First-principles data

- NiAs-type MgTe (space group P63/mmc): MACE-MPA-0 (machine-learned potential) K$_0$ 48 GPa
- Na$_5$H$_4$F (space group C2/m, No. 12): PBEsol K$_0$ 28 GPa
- Sr$_2$Ni$_2$As$_2$N (space group C2/m, No. 12): PET-OMat-S (machine-learned potential) K$_0$ 60 GPa
- WC-type MoC: r2SCAN K$_0$ 364 GPa
- Hf$_2$CS (space group R3m, No. 160): PET-OMAD-S (machine-learned potential) K$_0$ 169 GPa
- Mg6SeSTe4 (space group Cm): PET-OMat-S+D3(BJ) (machine-learned potential) K$_0$ 42 GPa
- Fr$_2$NaAsBr$_6$ (space group Fm$\bar{3}$m, No. 225): PET-MAD-S 1.6+D3(BJ) (machine-learned potential) K$_0$ 24 GPa
- La$_4$Y$_2$C$_3$Se$_3$ (space group C2/m, No. 12): r2SCAN K$_0$ 87 GPa